- Ca2Al2O5 [Ima2]: HSE06 hybrid DFT volume per atom 11 Å³/atom
- Rb2MgZnF6 [P4/mmm]: r2SCAN meta-GGA ΔEf -3.2 eV atom⁻¹
- tetragonal AsO8Pr2V [I-4m2], (1 0 0) surface: the study of adsorption in HSE06+D4 (starting from r2SCAN's structures) ΔE_ads(OH) at the HSE06-D4 level 2.11 eV
- rhombohedral As2Te4Zr5 [R-3m]: r2SCAN+rVV10 volume per atom 24 Å³/atom
- hexagonal FeNb4Se8 [P63/mmc]: r2SCAN+rVV10 ρ 6.64 g cm⁻³, energy relative to competing phases -11 meV/atom, atomisation energy per atom 5.09 eV atom⁻¹, N(EF) 0.35 per eV per atom
- rhombohedral C2ClY4 [R-3m]: rev-vdW-DF2 ΔEf -0.9 eV atom⁻¹
- Mg2WO5 [Cmcm]: HSE06 hybrid DFT volume per atom 12 Å³/atom
- hexagonal Al3LaNi2 [P6/mmm], (11-21) surface, no spin: r2SCAN meta-GGA work function φ 3.7 eV
- HfTi3O8 [P2/c], In on Ti's site: r2SCAN, against HSE06's band edges donor CTL below the CB minimum 3.85 eV, acceptor energy level EA measured from the top of the valence band 0.59 eV, ionisation energy of the defect's deepest level with respect to the closer band edge 0.59 eV
- monoclinic La3Ni3Si [C2/m], (2 0 -1) surface: r2SCAN meta-GGA (remark: on (20−1), C next to La, H to La and Ni) r2SCAN E_act for CH4_ads dissociation 0.68 eV, dissociative adsorption barrier of gas-phase CH4 (r2SCAN) 0.537 eV, r2SCAN dissociative adsorption energy of CH4 (adjacent fragments) -0.73 eV, r2SCAN transition-state energy for CH4 dissociation 0.54 eV
- orthorhombic MoPd6Ti [Pmm2], (1 0 0) surface: r2SCAN meta-GGA E_surf 1.8 J m-2
- tetragonal CuNaSe [P4/nmm], neutral missing selenium atom (v_Se), Se-rich: r2SCAN+rVV10 ΔEf 3.1 eV
- cubic Ag32NbY31 [Im-3m]: r2SCAN meta-GGA (remark: the magnetic order is undecided) maximum local magnetic moment 1.83 Bohr magnetons, magnetization 0.02 T, magnitude of the spin polarization at the Fermi level 1 %, FM stabilisation energy against the most favourable competing order 3 meV per magnetic atom
- tetragonal Pt6SnZr [P4/mmm], (1 1 2) surface: r2SCAN+rVV10 E_surf 2.0 J m-2
- monoclinic Ga2La4O9 [P21/c]: HSE06 hybrid DFT calculated minimum direct band gap 5.33 eV, calculated Eg^SOC 5.32 eV
- trigonal CaN2Zn2 [P-3m1]: HSE06+D3 ΔEf -0.5 eV atom⁻¹
- Ga2AlSb3 [I-4m2]: the study of doping limits (r2SCAN, against HSE06's band edges) n-type Fermi-level pinning position below the conduction band edge -0.13 eV, p-type doping limit above the VBM -0.69 eV
- hexagonal AuCdSm [P-62m]: r2SCAN meta-GGA volume per atom 23 Å³/atom
- monoclinic digallium triselenide [P21/m]: DD-RSH-CAM with spin-orbit coupling calculated Eg^dir − Eg (DD-RSH-CAM) 0.00 eV
- β-NaFeO2-type zinc germanium nitride: r2SCAN meta-GGA ΔE for the lowest-energy site swap of two unlike atoms 1.96 eV
- orthorhombic AsCV3 [Cmcm]: r2SCAN+rVV10 ρ 6.70 g cm⁻³, energy relative to competing phases 19 meV/atom, atomisation energy per atom 5.74 eV atom⁻¹, N(EF) 0.65 per eV per atom
- orthorhombic Ag2CaTe2 [Pnma], (0 1 1) surface: r2SCAN+rVV10 E_surf 0.4 J m-2
- orthorhombic Bi3In3Pu2 [Pmmm]: r2SCAN meta-GGA particle elongation (Gibbs–Wulff construction) 1.01, ECS flatness 1.149, weighted surface energy γ̄ (Wulff shape) 0.55 J m-2, formation energy of a 5-nanometer particle -0.312 eV atom⁻¹
- orthorhombic HN2SiZr4 [Cmcm]: r2SCAN meta-GGA ρ 6.42 g cm⁻³, atomisation energy per atom 6.23 eV atom⁻¹, N(EF) 0.36 per eV per atom